DFT results

At the HSE06 level, the (010) surface of MgHgZnS3 (space group Imm2) (6.0 Å film) shows a calculated smallest direct gap of 2.606 eV.